| Formula | Space group | Case | Method | Calculated band gap [eV] | lab value |
|---|---|---|---|---|---|
| SnPb2CGe2 | I-4m2 | - | LDA | 0.00 | - |
| SiSe2 | Fdd2 | constrained to the GeSe2 lattice | HSE | 2.90 | unstrained SiSe2 (phase not stated): band gap 2.4 eV |